crystal	case	theory	remark	result
Cl diffusion along the coincidence interface of Rh(111) with Si-terminated 3C-SiC(111)	matched at 4:3 surface cells, rotated by 30°, SiC strained by 0.7% and 0.7%	RPBE	the same calculation in r2SCAN missed its lab check; an idealized interface; may depend on the cell's width	change in diffusion activation energy from bulk to boundary (direction of lowest activation energy) -0.25 eV; segregation-corrected activation energy difference, Qgb + E_seg − Q_bulk (easiest direction) -1.33 eV
Mn diffusion along the Σ7 (21-30)[0001] symmetric tilt grain boundary in hcp Ru	-	RPBE	the same calculation in r2SCAN missed its lab check; may depend on the cell's width	change in diffusion activation energy from bulk to boundary (direction of lowest activation energy) -2.54 eV; segregation-corrected activation energy difference, Qgb + E_seg − Q_bulk (easiest direction) -2.98 eV
O diffusion along the Σ17 (530)[001] symmetric tilt grain boundary in bcc Mo	-	PBEsol	the same calculation in r2SCAN missed its lab check; the path in the bulk is nearly flat, and its top is unsure	change in diffusion activation energy from bulk to boundary (direction of lowest activation energy) 1.06 eV; segregation-corrected activation energy difference, Qgb + E_seg − Q_bulk (easiest direction) -1.18 eV
Mo diffusion along the coincidence interface of Ru(0001) with O-terminated α-quartz SiO2(0001)	matched at 13:4 surface cells, rotated by 13.9°, SiO2 strained by -0.9% and -0.9%	r2SCAN	this method missed its lab check; an idealized interface; metastable, as the host can rebuild around the defect; a lower path may exist	change in diffusion activation energy from bulk to boundary (direction of lowest activation energy) -1.89 eV; segregation-corrected activation energy difference, Qgb + E_seg − Q_bulk (easiest direction) -3.08 eV
interfacial diffusion of Au along the Ti-terminated Cu(111)–TiN(111) coincidence boundary	surface cell ratio 4:3, misorientation 30°, ε1 = -2.4% and ε2 = -2.4% in TiN	RPBE	the same calculation in r2SCAN missed its lab check; an idealized interface; may depend on the cell's width	change in diffusion activation energy from bulk to boundary (direction of lowest activation energy) -0.26 eV; segregation-corrected activation energy difference, Qgb + E_seg − Q_bulk (easiest direction) -0.52 eV
Cl diffusion along the Σ5 (001) twist grain boundary in fcc Ir	-	RPBE	the same calculation in r2SCAN missed its lab check; may depend on the cell's width	change in diffusion activation energy from bulk to boundary (direction of lowest activation energy) -0.73 eV; segregation-corrected activation energy difference, Qgb + E_seg − Q_bulk (easiest direction) -2.78 eV
grain-boundary diffusion of Al along the Σ11 (332)[1-10] symmetric tilt boundary of fcc Cu	-	PBEsol	the same calculation in r2SCAN missed its lab check; may depend on the cell's width	change in diffusion activation energy from bulk to boundary (direction of lowest activation energy) -0.71 eV; segregation-corrected activation energy difference, Qgb + E_seg − Q_bulk (easiest direction) -0.88 eV
Nb self-diffusion along the Σ3 (112)[1-10] symmetric tilt grain boundary in bcc Nb	-	r2SCAN	this method missed its lab check; may depend on the cell's width	change in diffusion activation energy from bulk to boundary (direction of lowest activation energy) -0.29 eV